Computed values

| Crystal | System | Method | Remark | Result |
|---|---|---|---|---|
| Ni(acac)2-based thermal ALD of nickel on nickel (111) with B<sub>2</sub>H<sub>6</sub> as the reactant gas | doses: 10 Pa for 2 s then 100 Pa for 10 s, with 5 s purges, acac: acetylacetonate | a mean-field microkinetic model on rev-vdW-DF2 (worse than guessing on published processes) | this model missed its lab check; may miss an oxide, with no Hubbard U; the model has no sink for the precursor's carbon, so any that stays limits growth; saturation is unsure, as dense layers rebuild the surface; no growth of Ni, with solid B favoured; that may be false, as this functional puts deposition too far uphill | net growth per cycle (GPC) of Ni at 200 °C 0.00 atoms/nm²; net growth per cycle (GPC) of Ni at 300 °C 0.00 atoms/nm²; net growth per cycle (GPC) of Ni at 400 °C 0.00 atoms/nm² |
| NiSi<sub>2</sub> grown by thermal ALD on Si-terminated NiSi<sub>2</sub>(111) with the pulse sequence (EtCp)2Ni → SiH<sub>2</sub>Cl<sub>2</sub> | doses: 10 Pa for 2 s then 100 Pa for 10 s, with 5 s purges | a mean-field microkinetic model on r²SCAN+rVV10//rev-vdW-DF2 (worse than guessing on published processes) | this model missed its lab check; growth from the precursor alone may be false; the model has no sink for the precursor's carbon, so any that stays limits growth; saturation is unsure, as dense layers rebuild the surface; no growth of NiSi2; that may be false, as this functional puts deposition too far uphill | net growth per cycle (GPC) of Ni at 100 °C 0.00 atoms/nm²; net growth per cycle (GPC) of Si at 100 °C 0.00 atoms/nm² |
| thermal ALD of NiSi on Ni/Si-terminated NiSi(111) with the dosing sequence Ni(C2H5C5H4)2 → SiH<sub>4</sub> → H<sub>2</sub> | doses: 10 Pa for 2 s then 100 Pa for 10 s then 100 Pa for 10 s, with 5 s purges | a mean-field microkinetic model on rev-vdW-DF2 (worse than guessing on published processes) | this model missed its lab check; growth from the precursor alone may be false; the model has no sink for the precursor's carbon, so any that stays limits growth; self-limited growth, off the film's composition, with solid SiC favoured; not yet steady | net growth per cycle (GPC) of Ni at 300 °C 7.3 atoms/nm²; net growth per cycle (GPC) of Si at 300 °C 14 atoms/nm² |
| thermal-mode ALD of NiAl, step 1 Ni(CO)<sub>4</sub>, step 2 Al(CH<sub>3</sub>)<sub>3</sub>, on the NiAl(110) growth surface with both Al and Ni in the terminating layer | doses: 10 Pa for 2 s then 100 Pa for 10 s, with 5 s purges | a mean-field microkinetic model on optB88-vdW//rev-vdW-DF2 (worse than guessing on published processes) | this model missed its lab check; growth from the precursor alone may be false; the model has no sink for the precursor's carbon, so any that stays limits growth; saturation is unsure, as dense layers rebuild the surface; unlimited, CVD-like growth from an endless supply of gas, off the film's composition, with solid C favoured; not yet steady | net growth per cycle (GPC) of Ni at 100 °C 0.72 atoms/nm²; net growth per cycle (GPC) of Ni at 200 °C 0.98 atoms/nm² |